{"formula": "Ag2ZnSiTe4", "sg": "I-4", "xc": "vdW-DF-C09", "frequency of the lowest Γ-point optical mode (negative values denote imaginary frequencies) [1/cm]": 22.80}
{"formula": "CoIrLaSi₂", "sg": "I4̄m2", "xc": "MACE-MPA-0 (machine-learned potential)", "frequency of the lowest Γ-point optical mode (negative values denote imaginary frequencies) [1/cm]": 108.2}
{"formula": "CuMgSe₂", "sg": "P6̄m2", "xc": "PET-MAD-S 1.6 (machine-learned potential)", "frequency of the lowest Γ-point optical mode (negative values denote imaginary frequencies) [1/cm]": 59.69}
{"formula": "Ag₄BiSn", "sg": "F4̄3m", "xc": "SevenNet-l3i5 (machine-learned potential)", "frequency of the lowest Γ-point optical mode (negative values denote imaginary frequencies) [1/cm]": -25.97}
{"formula": "AgCoCuSn", "sg": "Pmmm", "case": "+1.5% [010]/[100] shear strain", "xc": "GGA-PBEsol", "frequency of the lowest Γ-point optical mode (negative values denote imaginary frequencies) [1/cm]": 77.86}
{"formula": "CsLiNaSb", "sg": "P2₁/m", "xc": "PET-MAD-S 1.6+D3(BJ) (machine-learned potential)", "frequency of the lowest Γ-point optical mode (negative values denote imaginary frequencies) [1/cm]": -77.96}
{"formula": "Br₄CN₂S₃", "sg": "Pna2₁", "case": "pressurized to 2 GPa", "xc": "PET-OMAD-S+D3(BJ) (machine-learned potential)", "frequency of the lowest Γ-point optical mode (negative values denote imaginary frequencies) [1/cm]": 21.37}
{"formula": "Li2RhGa", "sg": "F-43m", "case": "+2.4% biaxial strain in the (001) plane, other dimensions held", "xc": "rev-vdW-DF2", "frequency of the lowest Γ-point optical mode (negative values denote imaginary frequencies) [1/cm]": 160.4}